Calculated properties

compound  space group  system  functional  remark  result
Rb₂WO₄  C2/m  Rb self-interstitial (Rbᵢ)  r²SCAN with HSE06 band edges  further charges may be stable  trap level Et − Ev (+/0) 4.73 eV; trap depth Ec − Et (+/0) 1.44 eV
monoclinic ZrO₂  -  complex formed by Al at the Zr position and Hf at the Zr position (Al_Zr–Hf_Zr)  PBE0  the host may rearrange around Al_Zr–Hf_Zr(+1)  trap level Et − Ev (+/0) 0.92 eV